Calculated properties

Within HSE, C12H12NO2P (P21) is found to have a computed band gap of 4.92 eV. Within r²SCAN, Ac₃CmZr₄O₁₄ (R-3m) is found to have a computed band gap of 3.71 eV. GaAg₂GeTe₄ (I-4) was studied in r2SCAN+rVV10, where its computed band gap equals 0.00 eV. Rb₅AsSe₄Cl₂ (Amm2) was studied in HSE, where its computed band gap equals 2.35 eV. Co₅KSe₈ (C2/m) was studied in HSE, where its computed band gap equals 0.55 eV. ZnCdNaF₆ (P4₂nm) was studied in HSE, where its computed band gap equals 0.00 eV. Within HSE, SnZnAu₂ (Pmmn) is found to have a computed band gap of 0.00 eV. Zr₂MnTl₂Te₆ (C2/m) was studied in HSE, where its computed band gap equals 0.64 eV. Mg2Zn2Al3 (C2/m) was studied in r²SCAN, where its computed band gap equals 0.00 eV. HgAc₂O₄ (C2/m) was studied in HSE, where its computed band gap equals 3.54 eV. Na3PaZr2Se6 (P-1) was studied in HSE, where its computed band gap equals 0.00 eV. Within r²SCAN, Ga₁₂Hf (Im-3) is found to have a computed band gap of 0.00 eV. Within HSE, VSn₂F₆ (C2/m) is found to have a computed band gap of 2.27 eV. Within HSE, WTlRbCl₆ (P-31c) is found to have a computed band gap of 1.38 eV. EuSr₂I₆ (C2/m) was studied in HSE, where its computed band gap equals 3.29 eV. Within r2SCAN+rVV10, SnN₂H₆F₄ (P2₁/c) is found to have a computed band gap of 5.92 eV. Within HSE, NbRbB₂O₆ (Pmn2₁) is found to have a computed band gap of 4.84 eV. Within HSE, CdAl2SeS3 (P1) is found to have a computed band gap of 3.58 eV. Within r²SCAN, Zn₂AgMn (P4/mmm) is found to have a computed band gap of 0.00 eV. Within r²SCAN, AlRhY₂ (P2₁/m) is found to have a computed band gap of 0.00 eV. Within HSE, Y₂SeS (R3m) is found to have a computed band gap of 0.00 eV. NH4Gd(C2O4)2·H2O (P2/c) was studied in HSE, where its computed band gap equals 4.90 eV. Within r²SCAN, Au₈PdY₂ (Immm) is found to have a computed band gap of 0.00 eV. Within r²SCAN, HfZnAl4 (Cmmm) is found to have a computed band gap of 0.00 eV. Within HSE, YAsS₃ (Ama2) is found to have a computed band gap of 2.33 eV. MnPbTl₂Cl₈ (P2/m) was studied in HSE, where its computed band gap equals 0.37 eV. K8Rh3O8 (C2/m) was studied in HSE, where its computed band gap equals 0.00 eV. Within HSE, CoS (P4/nmm) is found to have a computed band gap of 0.00 eV. Within HSE, GaBi₃Te₆ (Cmc2₁) is found to have a computed band gap of 0.67 eV. Ca2LaPaSe6 (R3) was studied in HSE, where its computed band gap equals 2.86 eV. ZnAu₂Y (Pnma) was studied in r²SCAN, where its computed band gap equals 0.00 eV. AgYF₄ (Cmmm) was studied in HSE, where its computed band gap equals 4.30 eV.